DFT results

| Formula | Space group | System | Method | Result | expt. |
|---|---|---|---|---|---|
| WNiSrBaO6 | F-43m | (110) facet | r2SCAN+U | surface energy 1.1 J/m² | - |
| Pt2FeTi | I4/mmm | - | r2SCAN | bulk modulus 219 GPa | - |
| sudovikovite (platinum diselenide) | - | - | r2SCAN+D4 | density 9.06 g/cm³; energy above competing phases -108 meV/atom; states at Fermi level 0.03 per eV per atom | density = 9.53 g/cm³ |
| Nb2As4O15 | P21 | - | r2SCAN | magnetic moment 0.0 μB per atom | - |